Zr2Ge in I4/mcm was studied in HISS+SOC, where its calculated band gap equals 0.0 eV. RbAuF6 in R-3m was studied in optPBE-vdW, where its elastic Debye temperature equals 166.6 K. NiO2F2 in P-1 (uniaxially strained by -1.2% along [010]) was studied in r²SCAN+rVV10 (remark: without LO-TO splitting), where its top optical phonon equals 1250 cm-1. Within rev-vdW-DF2, BTe in Fmm2 is found to have a volume of 21 Å³/atom. Within DFT (LDA), TiVS2Te2 in P-6m2 is found to have a density of states within about 0.2 eV of the Fermi level of 1.003 states/eV per atom, a spin polarisation near the Fermi level of 8.33 % and a largest spin moment on one atom of 0.578 μB. MoB4 in P63/mmc was studied in hybrid DFT (HSE06), where its density of states within about 0.2 eV of the Fermi level equals 0.102 states/eV per atom. Ti2ZrMoN4 in P-6m2 was studied in PET-OMAD-S (machine-learned potential) (remark: without LO-TO splitting), where its top optical phonon equals 568 cm-1. Within OFR2, Ca2ZnNi2 in Immm ((100) plane strained biaxially by +0.8%) is found to have a density of states within about 0.2 eV of the Fermi level of 0.516 states/eV per atom, an energy relative to the unstrained cell of 0.476 meV/atom and a mean in-plane stress, positive in tension of 0.690 GPa.